Computed values

| Compound | Symmetry | Case | Method | Remark | Result |
|---|---|---|---|---|---|
| interstitial H in amorphous In-Ga-Zn oxide (In:Ga:Zn = 2:3:1) | - | 174-atom sample no. 6 | HSE06 + transition-state theory with r²SCAN prefactors | a learned potential made the glass; the activation energy is too high, to judge by measurements | log10 of the defect's diffusivity in cm²/s (charge +1, at 100 °C) -20.1; log10 of the defect's diffusivity in cm²/s (charge +1, at 200 °C) -16.4; log10 of the defect's diffusivity in cm²/s (charge +1, at 300 °C) -14.0; log10 of the defect's diffusivity in cm²/s (charge +1, at 400 °C) -12.2 |
| Si–Ge bond cleavage in Si(GeH3)(OH)2-GeH3 (a cluster model of SiGe) by HF together with H3O⁺ in aqueous solution | - | associative reaction path, 1 M etchant as a preformed complex, 3 added explicit waters | ωB97M-V/SMD//B3LYP-D4 | this method missed its lab check; ωB97M-V's barriers for Ge and SiGe are far above those from measured etch rates | Gibbs energy barrier at 25 °C (largest rise from the reactants or any minimum reached first) 69.8 kJ/mol; log10 of the Eyring rate per bond in s⁻¹ (25 °C, 1 mol/L of preassociated etchant) 0.6 |
| gas-phase dissociative ionization e⁻ + SiEtCl3 → SiCl3⁺ + C2H5 + 2 e⁻ | - | - | ωB97M-V//ωB97X-D3(BJ) | not checked against measurements | thermochemical threshold energy at 0 K 11.68 eV |
| one rhenium atom on an unsupported, defect-free monolayer of 1H-WSe2 | - | - | rev-vdW-DF2 on r²SCAN+rVV10 geometries | not checked against measurements; a trap on the path costs more to leave | barrier to pass through the sheet from where it lands 0.02 eV |
| amorphous SiO2 with 4.1 OH per nm² | - | etch step (*O)2SiF(OH) + HF(g) + NH3(g) → (*O)SiF2(OH) + *OH + NH3(g) (HF breaking the Si-O back bond, with NH3 as the proton's relay), at a site where one Si atom starts bonded to F at 1.59, O at 1.59, O at 1.61, O at 1.63 Å, 1.45 nm² cell | ωB97M-V//r²SCAN+rVV10 with a CCSD(T) cluster correction | not checked against measurements; one patch of a glass that a learned potential made; one site of one small amorphous model; the reference surface relaxed to a lower form; the surface is metastable, as it has a lower form | co-adsorption energy of both molecules before reaction (negative if bound) -1.32 eV; reaction energy (from the separated reactants to the separated products) -0.34 eV; reaction energy (from the separated reactants to the adsorbed products, before desorption) -1.05 eV |
| gaseous Al(NMe2)3 | - | name: tris(dimethylamido)aluminium | ωB97M-V//ωB97X-D3(BJ) | - | change in the cation's energy on relaxing from the neutral's geometry -0.36 eV |
| Mo((CH3)3CN)2(CH3NCH2)(N(CH3)2) adsorbed on Si-terminated tetragonal MoSi2(112) | - | - | rev-vdW-DF2 | this method missed its lab check | formation energy (against Mo(s), CH4(g), NH3(g) and H2(g)) 8.00 eV |
| hydrogen-free a-SiOC containing 9 at.% carbon (Si42C10O64 cell) | - | reaction Si-O + H2 → Si-H + H-O of one molecule with one Si-O bond, attack at the Si of one SiO4 unit, 1.63 Å bond taken as typical, leaving O shared by 2 Si with a bridging angle of 134° | transition-state theory on r²SCAN+rVV10 | not checked against measurements; the glass is a bond-switching model; no tunnelling or back reaction | log10 of the prefactor in s⁻¹ (including the zero-point term, 25 °C) 12.8; log10 of the rate constant in s⁻¹ (once the molecule is beside the bond, 400 °C) -6.6; log10 of the rate per bond in s⁻¹ (in equilibrium with the gas at 1 bar, 400 °C) -13.4; log10 of the prefactor in s⁻¹ (including the zero-point term, 400 °C) 12.5; log10 of the rate constant in s⁻¹ (once the molecule is beside the bond, 900 °C) 1.4; log10 of the rate per bond in s⁻¹ (in equilibrium with the gas at 1 bar, 900 °C) -4.9 |
| bare Ag(111) substrate | - | ordered monolayer of the thiol C10H5F17S (R-SH → RS* + ½ H2, R = 1H,1H,2H,2H-perfluorodecyl), 2.32 × 10¹⁴ molecules/cm², 1 per cell | rev-vdW-DF2 | this kind of calculation missed its lab check; without the metal adatoms that real thiolates bind | monolayer thickness (from the uncoated surface's top atom to the molecules', not counting H) 10.6 Å |
| Mo(NtBu)2(NMe2)2 adsorbed on hydroxylated monoclinic ZrO2(-111), with 4.5 bridging OH per nm² | - | molecularly adsorbed at 0.56 per nm² | r²SCAN+rVV10 | not checked against measurements; a bond of the surface opens | adsorption energy (negative if bound) -2.16 eV |
| cubic SiC | F-43m | H_i at the C core of the Lomer edge dislocation, Burgers vector 1/2⟨110⟩, line along ⟨110⟩, glide plane (001), core structure: 5/7 ring, one defect per 12.3 Å of line | r2SCAN | the crystal between the cell's cores is strongly sheared | distance from H to its nearest atom (at the core, charge +1) 1.11 Å; Löwdin charge of H (at the core, charge +1) 0.11 e; distance of its best site from the core's centre (charge +1) 3.1 Å; excess Voronoi volume of its best site in the clean core (charge +1) 2.1 % |
| amorphous InGaZnO4 of low density (5.53 g/cm³) | - | H atom (neighbours Ga at 1.53 Å (which has 3 O); nearest O at 2.35 and 2.49 Å) at interstitial H (charge -1; as H on metal; nearest metals Ga at 1.5 Å, Ga at 2.5 Å, Zn at 2.8 Å, Ga at 3.3 Å and Ga at 3.4 Å) | HSE06 on r²SCAN geometries | such values missed their lab check, which had only other elements; a learned potential made the glass; usually not the lowest form at this charge; includes a lasting rearrangement of the glass | quadrupole coupling C_Q of ²H 0.085 MHz; field-gradient asymmetry η 0.11 |